Calculated properties

Within r2SCAN, Mg3Ni2In in Fd-3m is found to have an imaginary part of the dielectric constant due to interband transitions at 3 eV of 13 and an imaginary part of the dielectric constant due to interband transitions at 5 eV of 4.0.